Computed values

| Formula | Symmetry | System | Functional | Remark | Result |
|---|---|---|---|---|---|
| Cu7Ni5 | C2/m | Pt incorporated on the Ni sublattice (PtNi) (next to 10 Cu and 2 Ni), 1 in 15 | DFT-PBEsol | doubtful: two programs disagree under PBEsol | total magnetization of the cell 0.762 Bohr magnetons |
| Ba5Ta4O15 | P-3m1 | Na substituting for Ba (site 1 of 3), 1 in 5 | AM05 | doubtful: the moment doesn't fit the electron count, so bands are partly filled on this k-mesh | total magnetization of the cell 0.518 Bohr magnetons; largest atomic spin magnetic moment 0.042 Bohr magnetons |
| NaHF2 | R-3m | Pb substituting for Na, 1 in 8 | optB88-vdW | - | total magnetization of the cell 1 Bohr magnetons; largest atomic spin magnetic moment 0.645 Bohr magnetons |
| Ge3Sn2SiN8 | Pm | Sb incorporated on the Sn sublattice (SbSn) (site 1 of 2), 1 in 4 | DFT-PBEsol | doubtful: the moment doesn't fit the electron count, so bands are partly filled on this k-mesh | total magnetization of the cell 0.777 Bohr magnetons; largest atomic spin magnetic moment 0.180 Bohr magnetons |